First-principles data

[r²SCAN] Hf₂Mo₄CN₅ [#5], C(N) (q = 0) defect (site 2 of 3), 36-atom host supercell, chemical potentials taken from the elemental phases: formation enthalpy = 1.33 eV
[PBEsol+D3(BJ)] KLiMgO₂ [#12], V(Mg) (q = 0) defect, 30-atom host supercell, chemical potentials taken from the elemental phases (remark: doubtful: it includes the strain energy of another functional's geometry): formation enthalpy = 7.50 eV
[PET-OMat-S (machine-learned potential)] La2Ir4CoAs3 [P-4m2], neutral As-on-Ir antisite (site 1 of 3), 30-atom cell, from the pure elements: formation enthalpy = 1.39 eV
[PBEsol] RuNbO₄ [#166], Nb(Ru) (q = 0) defect, 24-atom host supercell, chemical potentials taken from the elemental phases: formation enthalpy = -4.76 eV
[LDA] Y₄C₂Te [#11], V(Y) (q = 0) defect (14-fold site), 28-atom host supercell, chemical potentials taken from the elemental phases (remark: doubtful: it includes the strain energy of another functional's geometry): formation enthalpy = 2.96 eV
[SevenNet-0 (machine-learned potential)] Ti₂MoCo₆Ni₃ [#160], Mo(Co) (q = 0) defect (next to 6 Co, 1 Mo, 2 Ni and 3 Ti), 36-atom host supercell, chemical potentials taken from the elemental phases: formation enthalpy = 0.41 eV
[r²SCAN] Mo₂CoNi [#139], Mo(Co) (q = 0) defect, 32-atom host supercell, chemical potentials taken from the elemental phases: formation enthalpy = 0.67 eV
[PET-MAD-S 1.6+D3(BJ) (machine-learned potential)] Ba₂CdBi₂ [#36], V(Ba) (q = 0) defect (7-fold site), 30-atom host supercell, chemical potentials taken from the elemental phases: formation enthalpy = 3.65 eV
[TM] Ba2Mg6Ga3 [P31m], neutral Ga vacancy, 33-atom cell, from the pure elements (remark: doubtful: it includes the strain energy of another functional's geometry): formation enthalpy = 0.84 eV
[r²SCAN+SOC] Ta₂NbCN₂ [#8], V(N) (q = 0) defect (next to 4 Nb and 2 Ta), 36-atom host supercell, chemical potentials taken from the elemental phases (remark: doubtful: it includes the strain energy of another functional's geometry): formation enthalpy = 4.09 eV
[BEEF-vdW] TiWP₂ [#164], V(Ti) (q = 0) defect, 36-atom host supercell, chemical potentials taken from the elemental phases: formation enthalpy = 3.25 eV
[HSE06] Nb₃W₅ [#229], W(Nb) (q = 0) defect, 32-atom simulation cell, W-rich chemical potentials (remark: doubtful: it includes the strain energy of another functional's geometry): formation enthalpy = -0.20 eV